When C5H5* → cyclo[CCHCHCHCH]* + H* on Co/Si-terminated CoSi2(110) is calculated with rev-vdW-DF2 (remark: this method missed its lab check), the activation barrier relative to the adsorbed reactant is 1.23 eV. We ran RPBE//rev-vdW-DF2 on the reaction CHCCHCHCHCHO* → CHCCHCCHCHO* + H* on Ru(0001) and found that its activation barrier relative to the adsorbed reactant is 0.41 eV. We ran optB88-vdW//rev-vdW-DF2 on Si–I bond cleavage in SiI* to form Si* and I* on Si-terminated IrSi(011) (axis convention b < a < c) (remark: the same calculation in rev-vdW-DF2 missed its lab check; an adsorbate has partly split) and found that its activation barrier relative to the adsorbed reactant is 0.07 eV. When Mo(NH2)(CO)3* dissociation to Mo(NH)(CO)3* and H* on the Mo/N termination of β-Mo2N(001) is calculated with optB88-vdW//rev-vdW-DF2 (remark: the same calculation in rev-vdW-DF2 missed its lab check), the activation barrier relative to the adsorbed reactant is 1.20 eV. We ran RPBE//rev-vdW-DF2 on the reaction cyclo[CCCHCHCH]* → CCHCHCHC* on Mo(110) precovered with 10.7 O per nm² (1.12 nm² cell) (remark: the layer has a lower arrangement that the search missed; the barrier may be far too high, as the path may not begin at the reactant's lowest pose; the layer rearranges into a higher form than its reference, and a lower one may exist) and found that its activation barrier relative to the adsorbed reactant is 1.25 eV and its E_TS(covered) − E_TS(clean), both relative to the gas phase is 1.30 eV. When the reaction chain-C6* → CCCC* + C2* on Al-terminated RuAl(100) (chain-C6: a chain of bare carbon atoms) is calculated with RPBE//rev-vdW-DF2, the activation barrier relative to the adsorbed reactant is 1.86 eV. We ran r²SCAN+rVV10//rev-vdW-DF2 on Si2H6* decomposition to 2 SiH3* over silicon-terminated TiSi(210) (axis convention b < c < a) (remark: the same calculation in rev-vdW-DF2 missed its lab check; an adsorbate has partly split) and found that its activation barrier relative to the adsorbed reactant is 0.60 eV. When the reaction SiBrCH3* → CH3* + SiBr* on Si-terminated hexagonal MoSi2(10-11) is calculated with RPBE//rev-vdW-DF2, the activation barrier relative to the adsorbed reactant is 1.19 eV. When the reaction TiI4* → TiI3* + I* on Si-terminated C54-TiSi2(111) is calculated with optB88-vdW//rev-vdW-DF2 (remark: the same calculation in rev-vdW-DF2 missed its lab check; the saddle has no imaginary mode on a rigid slab; the saddle is mainly another motion than the bond's breaking), the activation barrier relative to the adsorbed reactant is 0.02 eV and the apparent activation barrier, referenced to the gas-phase reactant is -1.42 eV. We ran rev-vdW-DF2 on decomposition of adsorbed Al(CH3)2 to adsorbed Al(CH3) and adsorbed CH3 on Al/Ir-terminated IrAl(110) (remark: this method missed its lab check) and found that its activation barrier relative to the adsorbed reactant is 0.22 eV. When the dissociation step *CH3C(O)CHC(CH2)O → *CH3C(CH)O + *CH2CO on the (111) facet of Cu is calculated with rev-vdW-DF2 (remark: this method missed its lab check), the activation barrier relative to the adsorbed reactant is 1.32 eV. We ran RPBE//rev-vdW-DF2 on O2(a) → 2 O(a), CoAl(110), Al/Co termination (remark: it probably has a faster way to split) and found that its activation barrier relative to the adsorbed reactant is 0.04 eV and its apparent activation barrier, referenced to the gas-phase reactant is -1.37 eV. When the reaction Al(Me-amd)* → Al* + Me-amd* on Ir(111) (Me-amd: N,N'-dimethylacetamidinate) is calculated with RPBE//rev-vdW-DF2, the activation barrier relative to the adsorbed reactant is 1.70 eV. When Al–ligand bond scission on Al-terminated Al3Ti(110) (Al(N(CH3)2)(C2H5)2* → Al(C2H5)2* + N(CH3)2*) is calculated with rev-vdW-DF2 (remark: this method missed its lab check), the activation barrier relative to the adsorbed reactant is 1.04 eV and the apparent activation barrier, referenced to the gas-phase reactant is -0.81 eV. We ran r²SCAN+rVV10//rev-vdW-DF2 on CH3CH(CH3)CH3(a) → CH3CH(CH2)CH3(a) + H(a) on NiAl(110)-Al/Ni (remark: the same calculation in rev-vdW-DF2 missed its lab check) and found that its activation barrier relative to the adsorbed reactant is 1.34 eV and its apparent activation barrier, referenced to the gas-phase reactant is 0.95 eV. We ran r²SCAN+rVV10//rev-vdW-DF2 on the surface reaction Ni(CO)2_ads → Ni(CO)_ads + CO_ads on NiSi2(111), Si termination (remark: the same calculation in rev-vdW-DF2 missed its lab check) and found that its activation barrier relative to the adsorbed reactant is 0.67 eV. When the dissociation step *CH3CO → *CH3 + *CO on the (110) facet of W is calculated with RPBE//rev-vdW-DF2, the activation barrier relative to the adsorbed reactant is 1.49 eV. We ran rev-vdW-DF2 on SiBr3Cl* → SiBr2Cl* + Br* on the Si-terminated tetragonal WSi2(112) surface (remark: this method missed its lab check) and found that its activation barrier relative to the adsorbed reactant is 0.34 eV and its apparent activation barrier, referenced to the gas-phase reactant is -0.18 eV. When the elementary step SiSiSi* + * → Si2* + Si* on Rh(211) is calculated with rev-vdW-DF2 (remark: this method missed its lab check; an adsorbate's atoms are at most weakly bonded to each other; the barrier may be too low, as DFT didn't follow the whole path), the activation barrier relative to the adsorbed reactant is 0.50 eV. When the fragmentation of surface-bound Al(CH3CH(CH2)CH3)F into AlF and CH3CH(CH2)CH3 adsorbates on the aluminum-terminated (110) facet of Al3Ta is calculated with rev-vdW-DF2 (remark: this method missed its lab check; the saddle has no imaginary mode on a rigid slab), the activation barrier relative to the adsorbed reactant is 0.85 eV. When cleavage of chlorine from surface-bound SiCl3OCH3, with SiCl2OCH3 and Cl both staying adsorbed, on NbSi2(10-12) terminated by silicon is calculated with optB88-vdW//rev-vdW-DF2 (remark: the same calculation in rev-vdW-DF2 missed its lab check; DFT didn't follow the whole path), the activation barrier relative to the adsorbed reactant is 0.53 eV and the apparent activation barrier, referenced to the gas-phase reactant is -0.10 eV. We ran r²SCAN+rVV10//rev-vdW-DF2 on AlH(CH3)I* → AlH(CH3)* + I* on the Al-terminated θ-CuAl2(001) surface (remark: the same calculation in rev-vdW-DF2 missed its lab check; an earlier saddle may be higher) and found that its activation barrier relative to the adsorbed reactant is 0.27 eV and its apparent activation barrier, referenced to the gas-phase reactant is -1.79 eV. When the reaction SiH2N(CH3)2* → N(CH3)2* + SiH2* on Si-terminated Mo3Si(110) is calculated with r²SCAN+rVV10//rev-vdW-DF2 (remark: the same calculation in rev-vdW-DF2 missed its lab check; further bonds break past the saddle), the activation barrier relative to the adsorbed reactant is 0.79 eV. When the reaction (CH3)3CNH2* → CH3C(CH3)CH3* + NH2* on N-terminated ε-TaN(10-11) is calculated with RPBE//rev-vdW-DF2 (remark: further bonds break past the saddle), the activation barrier relative to the adsorbed reactant is 1.23 eV and the apparent activation barrier, referenced to the gas-phase reactant is 0.17 eV. When the reaction Al(acac)Cl2* → Al(acac)Cl* + Cl* on Al/Sc-terminated Al3Sc(111) (acac: acetylacetonate) is calculated with rev-vdW-DF2 (remark: this method missed its lab check), the activation barrier relative to the adsorbed reactant is 0.34 eV and the apparent activation barrier, referenced to the gas-phase reactant is -1.55 eV. We ran RPBE//rev-vdW-DF2 on the reaction Co(NO)* → Co* + NO* on Co(0001) (remark: a ligand is bound by another atom than usual) and found that its activation barrier relative to the adsorbed reactant is 0.09 eV. We ran optB88-vdW//rev-vdW-DF2 on the reaction CHNH* → CH* + NH* on Co/Si-terminated CoSi(100) (remark: the same calculation in rev-vdW-DF2 missed its lab check) and found that its activation barrier relative to the adsorbed reactant is 1.35 eV. We ran r²SCAN+rVV10//rev-vdW-DF2 on the elementary reaction SiH3SiH2SiH2* → SiH3SiH2* + SiH2* on the Sc–Si termination of ScSi(010) (indices for a cell with c < a < b) (remark: the same calculation in rev-vdW-DF2 missed its lab check; the program warned about an electronic state) and found that its activation barrier relative to the adsorbed reactant is 0.73 eV. When Rh(C2H4)2* decomposition to Rh(C2H4)* + C2H4* on an Si-terminated MnP-type RhSi(011) slab with axes labelled so that b < a < c is calculated with optB88-vdW//rev-vdW-DF2 (remark: the same calculation in rev-vdW-DF2 missed its lab check), the activation barrier relative to the adsorbed reactant is 0.90 eV.